DFT results

Within HISS, interstitial hydrogen in amorphous indium tungsten oxide (In:W = 14:1) (number of atoms: 156, sample index: 5, Fermi level: CBM, reference: ½H2) (remark: a learned potential made the glass; not checked against measurements) is found to have a defect formation energy at the lowest-energy site, q = +1 of -1.26 eV, a formation energy at the energetically preferred site for net charge -1, taking only the hydride form for the -1 state of 0.50 eV and a lowest formation energy over all sites for a hydroxyl next to two trapped electrons at charge -1 of -0.38 eV.
Within HSE06, interstitial hydrogen in amorphous indium silicon oxide (In:Si = 14:1) (number of atoms: 152, sample index: 6, Fermi level: CBM, reference: ½H2) (remark: a learned potential made the glass; not checked against measurements) is found to have a defect formation energy at the lowest-energy site, q = +1 of -1.70 eV and a formation energy at the energetically preferred site for net charge -1, taking only the hydride form for the -1 state of 1.33 eV.